Simulation summary

r2SCAN+U shifted to the HSE06 gap gives MgCr3(SO4)6 (space group P1, triclinic) a refractive index at 589 nm (at 29° from c) of 1.42, a refractive index at 589 nm (at 44° from b) of 1.55 and a refractive index at 589 nm (at 52° from a) of 1.68.